D022 titanium trialuminide, Al-site Bi (site 2 of 2), 1 in 27 by PBEsol → density of states N(E) averaged over approximately EF ± 0.4 eV 0.399 states/eV per atom
monoclinic Ca3Ni2Sn4 (C2/m) by rVV10 → density of states N(E) averaged over approximately EF ± 0.4 eV 0.553 states/eV per atom
Pd3Bi2S2 (I213), Sn substituting for Bi, 1 in 8 by r2SCAN+SOC → density of states N(E) averaged over approximately EF ± 0.4 eV 0.315 states/eV per atom
orthorhombic nickel monosilicide (NiSi) (Pmmn), Si-site Ga, 1 in 16 by PBEsol → density of states N(E) averaged over approximately EF ± 0.4 eV 0.256 states/eV per atom